Within rev-vdW-DF2//r2SCAN+rVV10, the reaction RuCpEt(CO)2 → Ru(C5H5)(CO)2* + Et* (RuCpEt(CO)2 = dicarbonyl(cyclopentadienyl)(ethyl)ruthenium) at a full inhibitor layer of acetylacetone (enol) (bound by Hacac → C5H7O2* + ½ H2; 3.4 per nm²) on bare TiN(100) (1.78 nm² cell) (remark: not checked against measurements; from a constrained structure, not a true saddle; its electronic state is in doubt) is found to have an activation barrier (from the adsorbed state) of 5.17 eV.
The reaction O-[C4H12NSi]* + Hf(OiPr)4 → O-Hf(OiPr)3* + [C4H12NSi]OiPr (Hf(OiPr)4 = tetraisopropoxohafnium) at a full inhibitor layer of bis(dimethylamino)dimethylsilane (bound by SiMe2(NMe2)2 + H* → SiC4H12N* + C2H7N; 1.7 per nm²) on amorphous HfO2 with 6.7 OH per nm² (1.19 nm² cell) was studied in rev-vdW-DF2//r2SCAN+rVV10 (remark: not checked against measurements; crowded by its periodic images; one patch of a glass that a learned potential made), where its activation barrier (from the adsorbed state) equals 2.13 eV.